Compound; Case; Theory; N-O bond length in the transition state (breaking bond) [angstrom]; abs(ν_imag) at the TS, rigid slab [cm-1]; q_Bader(ads) at the TS [e]; ΔZPE‡ (forward) [eV]
splitting of surface-bound N2O into surface-bound N2 and O on the molybdenum (110) surface already carrying 2.3 cyclopentadienyl ligands per square nanometer; cell cross-section 1.75 nm^2; rev-vdW-DF2; 1.67; 373; -1.72; -0.03